Simulation summary

1. amorphous Si3N4 surface with 4.3 NH2 nm⁻² and 4.3 NH nm⁻², reaction N-H* + Mo(NtBu)2(NMe2)2 → N-Mo(NtBu)2(NMe2)* + HNMe2 (Mo(NtBu)2(NMe2)2 = bis(tert-butylimido)bis(dimethylamido)molybdenum) at a full inhibitor layer of acetylacetone (enol) (bound by Hacac + NH2* → C5H7O2* + NH3; 3.4 per nm²), 1.16 nm² periodic slab, gas held at 10 Pa: transition-state theory on rev-vdW-DF2//r²SCAN+rVV10 (remark: not checked against measurements; crowded by its periodic images; from a constrained structure, not a true saddle; its edge-sharing tetrahedra may be unusually reactive; one patch of a glass that a learned potential made; the slab has a lower form; with estimated vibrations) log10 of the surface reaction rate constant relative to the adsorbed state, k in s⁻¹, T = 250 °C -61.9
2. amorphous SiO2 with 4.1 OH/nm², reaction O-[C8H11O2Si]* + HfCl4 → O-HfCl3* + [C8H11O2Si]Cl at a full inhibitor layer of trimethoxy(phenyl)silane (bound by SiPh(OMe)3 + H* → SiC8H11O2* + CH4O; 2.1 per nm²), 1.45 nm² periodic slab, gas held at 10 Pa: transition-state theory on optB88-vdW//r²SCAN+rVV10 (remark: not checked against measurements; one patch of a glass that a learned potential made; the slab has a lower form; with estimated vibrations) log10 of the surface reaction rate constant relative to the adsorbed state, k in s⁻¹, T = 250 °C -11.3
3. amorphous Al2O3 with 7.2 OH/nm², reaction benzotriazole → C6H4N3* + H* (by N-H scission), 1.11 nm² periodic slab, gas held at 10 Pa: transition-state theory on optB88-vdW//r²SCAN+rVV10 (remark: r2SCAN+rVV10 missed its lab check on sticking probabilities; a higher saddle may lie on the way; includes a surface proton's move; one patch of a glass that a learned potential made; other bonds change too; the slab has a lower form; with estimated vibrations) log10 of the surface reaction rate constant relative to the adsorbed state, k in s⁻¹, T = 250 °C 7.2
4. amorphous HfO2 with 6.7 OH/nm², reaction O-[C5H13O2Si]* + HfCp2Me2 → O-Hf(C5H5)2Me* + [C5H13O2Si]Me* (HfCp2Me2 = bis(cyclopentadienyl)dimethylhafnium) at a full inhibitor layer of trimethoxy(propyl)silane (bound by Si(nPr)(OMe)3 + H* → SiC5H13O2* + CH4O; 2.5 per nm²), less one molecule per cell,, 1.19 nm² periodic slab, gas held at 10 Pa: transition-state theory on HSE06-D3(BJ)//r²SCAN+rVV10 (remark: not checked against measurements; an unconfirmed saddle; one patch of a glass that a learned potential made; with estimated vibrations) log10 of the surface reaction rate constant relative to the adsorbed state, k in s⁻¹, T = 250 °C -11.0
5. clean tungsten (110) surface, reaction [C5H7O2]* + Hf(NEtMe)4 → NEtMe* + [C5H7O2]Hf(NEtMe)3* (Hf(NEtMe)4 = tetrakis(ethylmethylamido)hafnium) at a full inhibitor layer of acetylacetone (enol) (bound by Hacac → C5H7O2* + ½ H2; 2.7 per nm²), 1.48 nm² periodic slab, gas held at 10 Pa: transition-state theory on rev-vdW-DF2//r²SCAN+rVV10 (remark: not checked against measurements; from a constrained structure, not a true saddle; with estimated vibrations) log10 of the surface reaction rate constant relative to the adsorbed state, k in s⁻¹, T = 250 °C -38.1
6. clean copper (111) surface, reaction [C4H9S]* + Si2Cl6 → Cl* + [C4H9S]Si(SiCl3)Cl2 at a full inhibitor layer of butanethiol (bound by BuSH → C4H9S* + ½ H2; 6.1 per nm²), 1.48 nm² periodic slab, gas held at 10 Pa: transition-state theory on optB88-vdW//r²SCAN+rVV10 (remark: not checked against measurements; a surface atom is drawn up, over an unknown barrier; an inhibitor lifts off the surface, over an unknown barrier; from a constrained structure, not a true saddle; with estimated vibrations) log10 of the surface reaction rate constant relative to the adsorbed state, k in s⁻¹, T = 400 °C -7.3
7. OH-covered Cu2O(100) (5.6 bridging OH per nm²), a model for native Cu oxide, reaction O-[C3H9Si]* + HfCl4 → O-HfCl3* + [C3H9Si]Cl at a full inhibitor layer of (dimethylamino)trimethylsilane (bound by SiMe3(NMe2) + H* → SiC3H9* + C2H7N; 2.8 per nm²), less one molecule per cell,, 1.43 nm² periodic slab, gas held at 10 Pa: transition-state theory on rev-vdW-DF2//r²SCAN+rVV10 (remark: not checked against measurements; with estimated vibrations) log10 of the surface reaction rate constant relative to the adsorbed state, k in s⁻¹, T = 250 °C -7.8
8. clean ruthenium (0001) surface, reaction [C4H9S]* + Ru(chd)(CO)3 → [C4H9S]Ru(chd)(CO)2* + CO (Ru(chd)(CO)3 = tricarbonyl(1,3-cyclohexadiene)ruthenium) at a full inhibitor layer of butanethiol (bound by BuSH → C4H9S* + ½ H2; 5.7 per nm²), 1.57 nm² periodic slab, gas held at 10 Pa: transition-state theory on rev-vdW-DF2//r²SCAN+rVV10 (remark: not checked against measurements; from a constrained structure, not a true saddle; with estimated vibrations) log10 of the surface reaction rate constant relative to the adsorbed state, k in s⁻¹, T = 250 °C -53.8